DFT results

Formula	Space group	Case	Method	Result	experimental value
hexagonal AuAgCs6O2	P-6m2, no. 187	-	DD-r²SCANH	theoretical smallest direct gap 3.077 eV	-
Mg2Zn5O7	Imm2	Imm2 order with 48% unlike pairs	HSE06	theoretical smallest direct gap 2.967 eV; energy relative to the Imm2 order with 29% unlike pairs -3.283 meV/atom	-
tetragonal OF2	P42/mnm, no. 136	-	HSE06+D3(BJ)	theoretical smallest direct gap 3.223 eV	-
SrCaY4O8	F-43m	-1.6% biaxial strain in the (001) plane	HSE06	theoretical smallest direct gap 5.773 eV	-
Fr3HCl2	P-3m1	-	PBEsol+SOC	theoretical smallest direct gap 2.888 eV	-
tetragonal SnS	P4/nmm, no. 129	-	LDA	theoretical smallest direct gap 0.432 eV	SnS (orthorhombic, Pnma): smallest direct gap 1.3 eV
Ca2ScTaO6	Fm-3m	-	MS-PBEl	theoretical smallest direct gap 3.512 eV	-
monoclinic AlBiPAs	Cm, no. 8	-	HSE06	theoretical smallest direct gap 1.105 eV	-
monoclinic C12H8AuN5O3	C2, no. 5	(001) biaxial strain, ε = -0.75%	r²SCANh	theoretical smallest direct gap 2.242 eV	-
trigonal ZnPb5S3Te3	P3m1, no. 156	at the lattice parameters of Pb5CdS3Te3	r²SCANh	theoretical smallest direct gap 1.462 eV; median energy of the optical transitions 3.233 eV	-
hexagonal Cs3Cl2Br	P-6m2, no. 187	under uniaxial strain of -0.8% in the [0001] direction	PBEsol	theoretical smallest direct gap 4.493 eV	-
rhombohedral In2Sc2BN5	R3m, no. 160	-	DD-r²SCANH	theoretical smallest direct gap 2.390 eV	-